Simulation summary

Formula & Symmetry & Theory & Cell volume per atom [Å³ per atom] \\
\hline
Hf2MoIn & P4/mmm & r2SCAN+rVV10 & 20 \\